Computed values

According to DFT-PBEsol, Hf3AlP (Cmcm) has a bulk modulus of 126 GPa. At the PET-MAD-S 1.6 (machine-learned potential) level, Y2ZrIr3 (P4/mmm) (-1% biaxial strain in the (001) plane) shows a volume of 19 Å³/atom. According to DFT-PBEsol, LiMgLa2Ru2Si4 (C222) (-1.5% biaxial strain in the (001) plane) has a volume of 18 Å³/atom. At the OFR2 level, Mg4Sc5Ni (P4/mmm) (under uniaxial strain of -1% in the [001] direction) shows a density of states within about 0.2 eV of the Fermi level of 0.938 states/eV per atom. At the mBEEF level, Fe4Ti3Si (Im-3m) (under 10 GPa pressure) shows a computed band gap of 0.0 eV. At the r2SCAN-L level, ordered K0.25Cs0.75I (Cmmm) (cell parameters taken from KTl3I4) shows a computed band gap of 4.2 eV. According to r2SCAN-L, PbHg4SeTe4 (Imm2) has a mean electron mass of 0.32 m_e. At the DFT-HSE06 level, Li3UO4 (P2/c) shows a largest spin moment on one atom of 0.844 μB.